Relaxed structures from a DFT study of SiH3N(CH3)2 adsorbed on Si-terminated C54-TiSi2(111) precovered with 10.3 Cl per nm²

They can include metastable forms and reference structures, such as a clean host or a free molecule. Learned potentials proposed many of the starting structures, and made any amorphous part.

A slab (C2Cl14H9NSi49Ti24), relaxed in rev-vdW-DF2 with the first 30 atoms held:
99
Lattice="11.8869 0 0 -3.2621 11.4608 0 0 0 27.5" pbc="T T F"
Si 0.07 2.651 6
Si 6.014 2.651 6
Si 2.945 6.471 6
Si 8.889 6.471 6
Si -0.123 10.292 6
Si 5.82 10.292 6
Si 3.042 1.896 6.934
Si 8.986 1.896 6.934
Si -0.026 5.716 6.934
Si 5.917 5.716 6.934
Si 2.849 9.536 6.934
Si 8.792 9.536 6.934
Ti 5.072 0.384 7.256
Ti 11.016 0.384 7.256
Ti 2.004 4.204 7.256
Ti 7.947 4.204 7.256
Ti -1.065 8.024 7.256
Ti 4.879 8.024 7.256
Ti -0.968 3.448 8.19
Ti 4.975 3.448 8.19
Ti 1.907 7.269 8.19
Ti 7.85 7.269 8.19
Ti -1.162 11.089 8.19
Ti 4.782 11.089 8.19
Si 1.062 1.936 8.512
Si 7.005 1.936 8.512
Si 3.937 5.757 8.512
Si 9.88 5.757 8.512
Si 0.868 9.577 8.512
Si 6.812 9.577 8.512
Si 3.94 1.236 9.447
Si 9.944 1.186 9.428
Si 0.963 5.017 9.407
Si 6.895 5.011 9.438
Si -2.136 8.83 9.422
Si 3.799 8.832 9.433
Si 8.908 3.437 9.713
Si 2.93 3.495 9.703
Si -0.159 7.248 9.651
Si 5.773 7.275 9.719
Si 2.648 11.147 9.659
Si 8.636 11.09 9.683
Si -0.015 2.669 10.559
Si 8.847 6.486 10.645
Si -0.274 10.311 10.552
Si 5.997 2.737 10.691
Si 5.794 10.333 10.715
Si 2.91 6.575 10.821
Ti -1.025 4.975 10.975
Ti 4.852 5 11.033
Ti 7.716 8.718 10.959
Ti 1.744 8.836 11.014
Ti 7.983 1.181 11.095
Ti 2 1.137 11.211
Ti 10.944 0.367 11.945
Ti 1.844 4.176 11.909
Ti 7.971 4.155 11.93
Si 6.833 6.329 11.948
Ti -1.203 7.968 11.873
Si 3.642 10.334 11.851
Ti 4.845 0.339 12.028
Si 3.975 2.765 12.021
Ti 4.846 8.085 12.005
Si 0.824 6.529 12.06
Si -2.316 10.186 12.082
Si 10.067 2.744 12.23
Si 6.781 1.776 13.144
Si 0.441 2.383 13.113
Si 0.373 9.484 13.143
Si 9.673 5.477 13.299
Cl 6.948 8.044 13.348
Si 4.251 5.145 13.391
Cl 2.868 0.283 13.499
Si 8.962 0.562 13.497
Cl 1.426 5.521 13.983
Cl -2.068 7.509 14.145
Cl 4.733 10.024 14.095
Cl 8.508 10.7 14.055
Cl 7.126 3.564 14.259
Cl 4.081 7.11 14.316
Cl 5.687 0.655 14.592
Cl 10.277 4.617 15.127
Cl 0.915 9.154 15.144
Cl 0.82 2.256 15.191
Cl 4.088 4.028 15.156
Cl 9.209 1.191 15.471
H 3.904 0.265 16.944
H 2.745 10.476 17.178
H 3.827 1.955 17.501
C 4.25 0.965 17.726
N 5.705 1.023 17.747
H 5.871 3.629 17.651
H 4.161 11.274 17.906
H 7.939 2.345 18.021
C 3.066 11.185 17.961
Si 6.486 2.456 18.335
H 3.824 0.619 18.691
H 2.801 10.742 18.942
H 6.346 2.667 19.817

A slab (C2Cl14H9NSi49Ti24), relaxed in rev-vdW-DF2 with the first 30 atoms held:
99
Lattice="11.8869 0 0 -3.2621 11.4608 0 0 0 27.5" pbc="T T F"
Si 0.07 2.651 6
Si 6.014 2.651 6
Si 2.945 6.471 6
Si 8.889 6.471 6
Si -0.123 10.292 6
Si 5.82 10.292 6
Si 3.042 1.896 6.934
Si 8.986 1.896 6.934
Si -0.026 5.716 6.934
Si 5.917 5.716 6.934
Si 2.849 9.536 6.934
Si 8.792 9.536 6.934
Ti 5.072 0.384 7.256
Ti 11.016 0.384 7.256
Ti 2.004 4.204 7.256
Ti 7.947 4.204 7.256
Ti -1.065 8.024 7.256
Ti 4.879 8.024 7.256
Ti -0.968 3.448 8.19
Ti 4.975 3.448 8.19
Ti 1.907 7.269 8.19
Ti 7.85 7.269 8.19
Ti -1.162 11.089 8.19
Ti 4.782 11.089 8.19
Si 1.062 1.936 8.512
Si 7.005 1.936 8.512
Si 3.937 5.757 8.512
Si 9.88 5.757 8.512
Si 0.868 9.577 8.512
Si 6.812 9.577 8.512
Si 3.967 1.214 9.449
Si 9.925 1.187 9.44
Si 0.965 5.011 9.421
Si 6.899 5.011 9.443
Si -2.133 8.836 9.421
Si 3.806 8.84 9.43
Si -0.165 7.25 9.639
Si 2.686 11.127 9.638
Si 8.875 3.437 9.724
Si 2.92 3.48 9.687
Si 5.763 7.279 9.707
Si 8.627 11.083 9.692
Si -0.019 2.651 10.534
Si -0.295 10.301 10.548
Si 6.02 2.708 10.741
Si 8.89 6.487 10.722
Si 5.739 10.327 10.717
Si 2.914 6.575 10.827
Ti 7.716 8.74 10.948
Ti -1.025 4.931 10.978
Ti 4.844 4.989 11.019
Ti 1.727 8.824 10.995
Ti 7.978 1.159 11.099
Ti 1.997 1.136 11.181
Ti 4.846 0.368 11.829
Ti -1.149 8.021 11.832
Ti 1.868 4.184 11.91
Si 6.809 6.353 11.905
Si 3.564 10.331 11.948
Ti 10.92 0.355 11.964
Si 3.959 2.752 11.983
Ti 7.966 4.187 11.998
Si 0.813 6.512 12.033
Ti 4.852 8.106 12.018
Si -2.308 10.192 12.117
Si 9.967 2.741 12.223
Si 0.356 2.439 12.948
Si 0.427 9.55 13.142
Cl 7.012 8.098 13.299
Si 4.289 5.115 13.39
Si 8.882 0.6 13.529
Si 6.472 1.3 13.513
Cl 3.07 0.284 13.562
Cl 1.404 5.553 13.982
Cl 6.963 3.362 14.117
Cl -1.819 7.357 14.123
Cl 4.712 9.964 14.098
Cl 8.548 10.768 14.103
Si 8.98 5.413 14.18
Cl 4.148 7.06 14.325
H 0.579 2.148 14.882
Cl 4.026 3.974 15.141
Cl 1.054 9.131 15.094
Cl 10.39 4.383 15.376
Cl 5.973 0.718 15.49
Cl 9.353 1.142 15.486
Cl 7.647 5.998 15.734
H 2.469 1.406 16.17
Si 1.177 2.12 16.35
H 1.289 3.555 16.717
H -2.187 10.885 17.076
H 7.927 10.88 17.29
N 0.247 1.313 17.53
C -3.014 11.322 17.654
H 10.109 1.635 18.107
H -0.719 3.067 18.197
C 11.13 1.98 18.347
H -2.885 11.033 18.711
H 11.315 1.769 19.416

A slab (C2Cl14H9NSi49Ti24), relaxed in rev-vdW-DF2 with the first 30 atoms held:
99
Lattice="11.8869 0 0 -3.2621 11.4608 0 0 0 27.5" pbc="T T F"
Si 0.07 2.651 6
Si 6.014 2.651 6
Si 2.945 6.471 6
Si 8.889 6.471 6
Si -0.123 10.292 6
Si 5.82 10.292 6
Si 3.042 1.896 6.934
Si 8.986 1.896 6.934
Si -0.026 5.716 6.934
Si 5.917 5.716 6.934
Si 2.849 9.536 6.934
Si 8.792 9.536 6.934
Ti 5.072 0.384 7.256
Ti 11.016 0.384 7.256
Ti 2.004 4.204 7.256
Ti 7.947 4.204 7.256
Ti -1.065 8.024 7.256
Ti 4.879 8.024 7.256
Ti -0.968 3.448 8.19
Ti 4.975 3.448 8.19
Ti 1.907 7.269 8.19
Ti 7.85 7.269 8.19
Ti -1.162 11.089 8.19
Ti 4.782 11.089 8.19
Si 1.062 1.936 8.512
Si 7.005 1.936 8.512
Si 3.937 5.757 8.512
Si 9.88 5.757 8.512
Si 0.868 9.577 8.512
Si 6.812 9.577 8.512
Si 3.954 1.223 9.447
Si 9.948 1.209 9.434
Si 0.939 5.04 9.4
Si 6.898 5.017 9.444
Si -2.145 8.829 9.415
Si 3.798 8.85 9.438
Si 2.881 3.508 9.725
Si 8.898 3.459 9.717
Si 5.79 7.243 9.664
Si -0.173 7.263 9.664
Si 2.67 11.142 9.677
Si 8.623 11.091 9.675
Si -0.004 2.7 10.516
Si -0.274 10.298 10.538
Si 8.821 6.48 10.643
Si 6.055 2.771 10.692
Si 2.85 6.561 10.728
Si 5.783 10.321 10.677
Ti 7.712 8.731 10.938
Ti -1.039 4.98 11.011
Ti 4.845 5.043 11.045
Ti 1.737 8.845 11.046
Ti 1.987 1.117 11.139
Ti 8.006 1.161 11.124
Ti 4.804 8.092 11.801
Ti 10.914 0.376 11.947
Ti 7.921 4.187 11.94
Ti -1.248 7.947 11.882
Si 3.666 10.349 11.878
Ti 4.839 0.268 12.031
Si 4.031 2.714 12.039
Si 6.833 6.381 12.011
Si -2.313 10.207 12.041
Ti 2.027 4.225 12.125
Si 0.799 6.511 12.083
Si 9.93 2.749 12.172
Si 0.307 2.507 12.894
Si 6.78 1.651 13.191
Si 0.293 9.47 13.158
Si 9.605 5.504 13.327
Cl 6.825 8.197 13.296
Cl 2.803 0.301 13.435
Si 4.437 5.847 13.366
Si 8.983 0.591 13.662
Cl 3.475 7.767 13.841
Cl 1.32 5.64 14.08
Cl 9.676 7.558 14.124
Cl 8.525 10.8 14.058
Cl 3.325 3.192 14.174
Cl 6.905 3.493 14.207
Cl 5.628 0.508 14.596
Cl 5.087 10.306 14.684
H 0.668 2.33 15.001
Cl 10.301 4.749 15.17
Cl 0.637 9.226 15.219
Cl 5.27 5.805 15.309
Cl 9.438 1.672 15.403
Si 0.826 2.099 16.536
H 0.941 0.626 16.715
H 4.255 2.631 16.757
H 2.895 4.811 16.85
H -0.39 2.701 17.143
H 3.404 1.115 17.163
N 2.194 2.84 17.254
C 3.482 2.183 17.41
H 1.212 4.699 17.438
C 2.219 4.268 17.537
H 3.832 2.272 18.454
H 2.571 4.449 18.568

A slab (C2Cl14H9NSi49Ti24), relaxed in rev-vdW-DF2 with the first 30 atoms held:
99
Lattice="11.8869 0 0 -3.2621 11.4608 0 0 0 27.5" pbc="T T F"
Si 0.07 2.651 6
Si 6.014 2.651 6
Si 2.945 6.471 6
Si 8.889 6.471 6
Si -0.123 10.292 6
Si 5.82 10.292 6
Si 3.042 1.896 6.934
Si 8.986 1.896 6.934
Si -0.026 5.716 6.934
Si 5.917 5.716 6.934
Si 2.849 9.536 6.934
Si 8.792 9.536 6.934
Ti 5.072 0.384 7.256
Ti 11.016 0.384 7.256
Ti 2.004 4.204 7.256
Ti 7.947 4.204 7.256
Ti -1.065 8.024 7.256
Ti 4.879 8.024 7.256
Ti -0.968 3.448 8.19
Ti 4.975 3.448 8.19
Ti 1.907 7.269 8.19
Ti 7.85 7.269 8.19
Ti -1.162 11.089 8.19
Ti 4.782 11.089 8.19
Si 1.062 1.936 8.512
Si 7.005 1.936 8.512
Si 3.937 5.757 8.512
Si 9.88 5.757 8.512
Si 0.868 9.577 8.512
Si 6.812 9.577 8.512
Si 3.94 1.236 9.447
Si 9.944 1.186 9.428
Si 0.963 5.017 9.407
Si 6.895 5.011 9.438
Si -2.136 8.83 9.423
Si 3.799 8.833 9.433
Si 8.908 3.437 9.713
Si 2.929 3.495 9.702
Si -0.159 7.248 9.651
Si 5.773 7.275 9.719
Si 2.648 11.148 9.66
Si 8.636 11.09 9.683
Si -0.015 2.669 10.559
Si 8.847 6.486 10.645
Si -0.274 10.311 10.552
Si 5.997 2.738 10.69
Si 5.794 10.333 10.715
Si 2.909 6.575 10.821
Ti -1.025 4.975 10.975
Ti 4.852 5 11.032
Ti 7.716 8.719 10.959
Ti 1.744 8.836 11.014
Ti 7.983 1.181 11.096
Ti 2 1.138 11.211
Ti 10.943 0.367 11.946
Ti 1.844 4.176 11.909
Ti 7.971 4.155 11.93
Si 6.833 6.329 11.947
Ti -1.203 7.968 11.873
Si 3.642 10.335 11.851
Ti 4.845 0.34 12.028
Si 3.976 2.765 12.019
Ti 4.846 8.086 12.005
Si 0.823 6.529 12.059
Si -2.316 10.187 12.082
Si 10.066 2.744 12.23
Si 6.78 1.776 13.144
Si 0.441 2.383 13.113
Si 0.372 9.485 13.144
Si 9.673 5.477 13.3
Cl 6.948 8.044 13.348
Si 4.251 5.146 13.389
Cl 2.867 0.285 13.498
Si 8.962 0.563 13.498
Cl 1.425 5.522 13.983
Cl -2.068 7.509 14.145
Cl 4.733 10.024 14.095
Cl 8.508 10.7 14.055
Cl 7.125 3.565 14.259
Cl 4.082 7.109 14.316
Cl 5.686 0.655 14.592
Cl 10.276 4.617 15.127
Cl 0.914 9.158 15.145
Cl 0.818 2.256 15.191
Cl 4.086 4.026 15.152
Cl 9.207 1.19 15.473
H 3.852 0.373 16.936
H 2.667 10.541 17.203
H 3.797 2.059 17.506
C 4.204 1.061 17.726
H 5.858 3.701 17.661
N 5.659 1.097 17.755
H 4.094 11.321 17.927
H 7.913 2.389 18.007
C 2.998 11.251 17.98
Si 6.465 2.519 18.337
H 3.768 0.715 18.685
H 2.723 10.82 18.965
H 6.345 2.728 19.821

A slab (Cl14Si48Ti24), relaxed in rev-vdW-DF2 with the first 30 atoms held:
86
Lattice="11.8869 0 0 -3.2621 11.4608 0 0 0 27.5" pbc="T T F"
Si 0.07 2.651 6
Si 6.014 2.651 6
Si 2.945 6.471 6
Si 8.889 6.471 6
Si -0.123 10.292 6
Si 5.82 10.292 6
Si 3.042 1.896 6.934
Si 8.986 1.896 6.934
Si -0.026 5.716 6.934
Si 5.917 5.716 6.934
Si 2.849 9.536 6.934
Si 8.792 9.536 6.934
Ti 5.072 0.384 7.256
Ti 11.016 0.384 7.256
Ti 2.004 4.204 7.256
Ti 7.947 4.204 7.256
Ti -1.065 8.024 7.256
Ti 4.879 8.024 7.256
Ti -0.968 3.448 8.19
Ti 4.975 3.448 8.19
Ti 1.907 7.269 8.19
Ti 7.85 7.269 8.19
Ti -1.162 11.089 8.19
Ti 4.782 11.089 8.19
Si 1.062 1.936 8.512
Si 7.005 1.936 8.512
Si 3.937 5.757 8.512
Si 9.88 5.757 8.512
Si 0.868 9.577 8.512
Si 6.812 9.577 8.512
Si 3.946 1.172 9.423
Si 9.928 1.205 9.436
Si 6.907 5.022 9.441
Si 0.925 5.052 9.395
Si -2.163 8.838 9.411
Si 3.819 8.835 9.43
Si 2.844 3.541 9.649
Si -0.18 7.28 9.629
Si 2.703 11.116 9.638
Si 8.865 3.458 9.725
Si 5.767 7.276 9.678
Si 8.611 11.085 9.7
Si 0.005 2.663 10.502
Si -0.319 10.274 10.543
Si 6.131 2.741 10.727
Si 8.89 6.473 10.739
Si 5.711 10.296 10.71
Si 2.934 6.591 10.8
Ti -1.005 4.947 11.011
Ti 4.866 4.988 11.008
Ti 7.705 8.732 10.96
Ti 1.723 8.833 10.955
Ti 1.97 1.09 11.125
Ti 7.986 1.115 11.094
Si 3.978 2.672 11.69
Ti 4.842 0.307 11.803
Ti -1.164 8.014 11.827
Si 6.81 6.36 11.906
Ti 10.883 0.383 11.963
Si 0.845 6.542 12.002
Ti 4.858 8.076 11.959
Ti 2.022 4.245 12.068
Ti 7.962 4.183 12.059
Si -2.334 10.195 12.114
Si 3.552 10.298 12.068
Si 9.962 2.788 12.193
Si 0.356 2.537 12.845
Si 0.412 9.563 13.12
Cl 6.97 8.071 13.347
Cl 3.018 0.315 13.49
Si 6.401 1.149 13.508
Si 4.746 4.814 13.487
Si 8.905 1.194 13.558
Cl 1.619 5.92 13.943
Cl 4.274 9.409 13.989
Cl -1.804 7.36 14.105
Cl 8.469 10.831 14.074
Cl 6.588 3.554 14.187
Si 9.161 5.328 14.241
Cl 3.333 3.375 14.409
Cl 4.773 6.193 15.048
Cl 0.929 9.211 15.107
Cl -1.108 4.378 15.218
Cl 6.052 0.657 15.519
Cl 9.321 1.268 15.578
Cl 8.04 5.82 15.957
